Computed values

titanium oxide (Ti3O) [#163], neutral Ti vacancy, 48 atoms per supercell | PBE | computed E_LUMO − E_HOMO: 0.000 eV
Mg3AsSb [#25], neutral As vacancy, 30 atoms per supercell | BLYP | computed E_LUMO − E_HOMO: 0.000 eV
In4As3P [P-42m], S substituting for P, under +1.6% of biaxial strain in the (001) plane, 1 in 4 | r2SCAN | computed E_LUMO − E_HOMO: 0.000 eV
In4Al2As3Sb3 [#1], neutral Sb vacancy (next to 4 In), 24 atoms per supercell | PBEsol | computed E_LUMO − E_HOMO: 0.000 eV
Ga3AlAs2Bi2 [#156] | PBEsol+D3 | computed E_LUMO − E_HOMO: 0.000 eV
In4Al2PSb5 [#156], neutral P-on-In antisite (site 3 of 4), 36 atoms per supercell | PBEsol | computed E_LUMO − E_HOMO: 0.000 eV
indium gallium phosphide (InGaP2) [#156], Ru substitutional on Ga (site 1 of 3), 1 out of 9 | PBE | computed E_LUMO − E_HOMO: 0.000 eV
In2PAs [P-4m2], Cd substituting for In, 12.5% Cd | PBE+D3(BJ) | computed E_LUMO − E_HOMO: 0.000 eV
2H-Ge, substitutional As, 1 out of 36 | PBE+D3(BJ) | computed E_LUMO − E_HOMO: 0.000 eV
Ca2Mg4AsN3 [Cm], neutral Li interstitial, 50-atom cell | PBE | computed E_LUMO − E_HOMO: 0.000 eV
tin silicide (SnSi5) [#156] | LDA | computed E_LUMO − E_HOMO: 0.000 eV
indium telluride (InTe) [#194], Pb substitutional on In, 1 out of 16 | PBE+D3(BJ) (remark: doubtful: the moment doesn't fit the electron count, so bands are partly filled on this k-mesh) | computed E_LUMO − E_HOMO: 0.000 eV
AgAlSSe [#160], Zn substitutional on Al, 14.3% Zn-doped, at a (0001) biaxial strain of +3% (ordered structure's axes) | r2SCAN+D4 | computed E_LUMO − E_HOMO: 0.000 eV
InGaSSe [#160], I substitutional on S (next to 3 In), 1 out of 8 | rev-vdW-DF2 | computed E_LUMO − E_HOMO: 0.000 eV
Ga3As2Sb [#156], Se substitutional on As (site 1 of 2), 1 out of 8 | PBE | computed E_LUMO − E_HOMO: 0.000 eV
SiGe3 [#156], Bi substitutional on Ge (site 3 of 9), 1 out of 36 | PBE | computed E_LUMO − E_HOMO: 0.000 eV
RuNiSi2 [P21], Fe substituting for Ru, 25% Fe | PBEsol | computed E_LUMO − E_HOMO: 0.000 eV
ilmenite NaBiO3 [#148], Ag substitutional on Na, 1 out of 6 | AM05 | computed E_LUMO − E_HOMO: 0.000 eV
In4AsN3 [#215], neutral In vacancy, 32 atoms per supercell | PBEsol | computed E_LUMO − E_HOMO: 0.000 eV
mercury sulfide (HgS) [#186], neutral Hg vacancy (site 3 of 3), 36 atoms per supercell | PBE+D4 | computed E_LUMO − E_HOMO: 0.000 eV
Cd2SSe [#123], neutral Se vacancy, 32 atoms per supercell | PBEsol | computed E_LUMO − E_HOMO: 0.000 eV
cubic SrSi2, Sb substitutional on Si, 1 out of 16 | PBEsol | computed E_LUMO − E_HOMO: 0.000 eV
indium gallium arsenide (In2GaAs3) [#156], Pb substitutional on Ga (site 1 of 2), 1 out of 6 | PBE | computed E_LUMO − E_HOMO: 0.000 eV
GeSi3O8 [#12], N substitutional on O (site 2 of 3), with 12.5% nitrogen | HSE06@PBE | computed E_LUMO − E_HOMO: 2.626 eV | net spin magnetisation per cell: 1 μB | highest spin magnetic moment among all atomic sites: 0.299 μB
C, P substituting for C in a sheet, 12.5% P | HSE06 | computed E_LUMO − E_HOMO: 0.872 eV | net spin magnetisation per cell: 1 μB | highest spin magnetic moment among all atomic sites: 0.154 μB
Sn2GeSeTe2 [P3m1], Bi substituting for Sn (next to 6 Te), 1 in 8 | RPBE | computed E_LUMO − E_HOMO: 0.000 eV
2H-WSe2, neutral Cu interstitial, 24 atoms per supercell | GFN1-xTB (tight binding) | computed E_LUMO − E_HOMO: 0.000 eV
indium gallium arsenide (InGa2As3) [#8], Te substitutional on As (next to 4 Ga), biaxially strained by +0.8% in the (10-10) plane ({211} in cubic notation), substituted fraction 1/12 | r2SCAN | computed E_LUMO − E_HOMO: 0.000 eV
In2GaSbAs2 [#156], neutral As-on-Sb antisite, 24 atoms per supercell | PBEsol+D3(BJ) | computed E_LUMO − E_HOMO: 0.000 eV
Sn3GeTe4 [#8], biaxially strained by +1.2% in the (10-10) plane ({211} in cubic notation) | SCAN (remark: doubtful) | computed E_LUMO − E_HOMO: 0.153 eV
In2SbAs [P-4m2], Mg substituting for In, 1 in 16 | PW91 | computed E_LUMO − E_HOMO: 0.000 eV
gallium indium arsenide (Ga2In3As5) [#8] | r2SCAN | computed E_LUMO − E_HOMO: 0.085 eV